Computed values

Q: What does r²SCAN+U+rVV10 give for MgMnIn₂Br₆ in P1̄?
A: The unsigned quadrupole coupling constant (QCC) of Mn is 10.6 MHz, the highest Mn NQR frequency is 3.13 MHz, the zz component of the In electric-field-gradient tensor in its principal axis system is -1.78 ×10²¹ V/m², the In quadrupolar asymmetry parameter ηQ is 0.25, the unsigned quadrupole coupling constant (QCC) of In is 33.2 MHz and the highest In NQR frequency is 5.50 MHz.

Task: estimate the r2SCAN result for Sc3NiPt2In3 in P-62m.
Answer: bandgap calculated with spin–orbit coupling (SOC) 0.00 eV